Computed values

LAK on r2SCAN geometries predicts that an O atom (bonded to 2 In and 1 Ga; 3.89 Å from the defect) at an O vacancy holding one H (charge +1; as H on metal; the missing O was bonded to 1 In and 2 Ga; nearest metals Ga at 1.5 Å, Ga at 2.0 Å, In at 2.5 Å, In at 3.2 Å and Ga at 3.6 Å) in a-InGaZnO₄ obtained at a quenching rate of 3 K ps⁻¹ (remark: such values missed their lab check; a learned potential made the glass; includes a lasting rearrangement of the glass) has a ¹⁷O C_Q of 4.34 MHz.